First-principles data

Task: estimate the HSE06 on r2SCAN+rVV10 geometries result for Hf0.5Zr0.5O2 (polar orthorhombic Pca2₁) doped with Gd on 12.5% of the cation sublattice and charge-balanced by vacancies on 3.12% of O sites ((001) film, εxx = εyy = +2%, single SQS cell (Hf14Zr14Gd4O62), lowest unconstrained switching pathway found, 32 f.u. switched) (remark: 4f levels left out).
Answer: computed Eg (at the transition state) 5.41 eV

Task: estimate the r2SCAN+rVV10 result for yttrium-doped ZrO2, antipolar orthorhombic phase (Pbca), 12.5% of cation sites doped, 3.12% of oxygen sites vacant as compensation (polar-phase (111) in-plane lattice, ε∥ = +2%, this phase in its lowest-energy epitaxial orientation, single quasirandom Zr28Y4O62 supercell) (remark: not checked against measurements).
Answer: computed Eg (counting any defect levels) 4.16 eV

Task: estimate the r2SCAN+rVV10 result for Sr-Hf codoped zincblende GaN with 4.17% and 4.17% of the cations replaced, respectively (cell and ions relaxed to zero stress, single Ga44Sr2Hf2N48 SQS cell) (remark: the same calculation in HSE06 missed its lab check).
Answer: computed Eg (counting any defect levels) 1.42 eV

Q: What does HSE06 on r2SCAN+rVV10 geometries give for Hf0.5Zr0.5O2 (polar orthorhombic Pca2₁) doped with Ca on 6.25% of the cation sublattice and charge-balanced by vacancies on 3.12% of O sites (polar-phase (111) in-plane lattice, ε∥ = +2%, this phase in its lowest-energy epitaxial orientation, single quasirandom Hf15Zr15Ca2O62 supercell) (remark: not checked against measurements)?
A: The computed Eg (counting any defect levels) is 5.14 eV.

Task: estimate the r2SCAN result for monoclinic (P21/c) ZrO2 with La on 6.25% of the cation sites and Cl on 3.12% of the anion sites (stress-free, one quasi-random Zr30La2O62Cl2 cell) (remark: not checked against measurements).
Answer: computed Eg (counting any defect levels) 4.08 eV

Q: What does HSE06 on r2SCAN+rVV10 geometries give for planar-constrained hexagonal h-GaN with 16.7% of the cations replaced by Zn and 16.7% by Ti (0% biaxial strain relative to the wurtzite phase's (0001) plane, one Ga32Zn8Ti8N48 SQS cell) (remark: this method missed its lab check)?
A: The computed Eg (counting any defect levels) is 2.30 eV.

Task: estimate the HSE06 on r2SCAN+rVV10 geometries result for ZrO2, polar orthorhombic Pca21 structure, O sublattice 1.56% vacant with no charge compensation ((001) film at 0% biaxial strain, Zr32O63 cell, lowest unconstrained path found for polarization reversal in 32 formula units).
Answer: computed Eg (at the transition state) 2.39 eV

Q: What does HSE06 on r2SCAN+rVV10 geometries give for a 5-layer stack of MoSe2 in AbA BcB AbA CaC AbA stacking (sites lettered from the bottom, anions in capitals) (remark: not checked against measurements)?
A: The computed Eg is 1.50 eV.